TaRhPt (Pnma, no. 62) by r²SCAN => cell volume per atom 16 Å³/atom
Li7GaNb8O16 (P-3m1, no. 164) by r²SCAN => magnetic moment 0.0 μB/atom
Re2PtN (P-6m2, no. 187), (0001) surface by r²SCAN => work function φ 5.8 eV
Mg3HgB6O13 (Cmc21, no. 36) by r²SCAN => shear modulus 81 GPa, Young's modulus (Y) 211 GPa
Al5GeP4 (I-4, no. 82), (120) surface by GGA-PBEsol => work function φ 5.1 eV
LiAg3Se2 (P21, no. 4) by r2SCAN+rVV10 => ρ_calc 7.18 g/cm³, E_coh 3.17 eV/atom, density of states at the Fermi level 0.005 per eV per atom
Ca2TaO4 (Pbca, no. 61), (010) surface by r²SCAN => surface formation energy 0.6 J m⁻²
Sr2Al2C2O (R-3m, no. 166) by r²SCAN => magnetic moment 0.0 μB/atom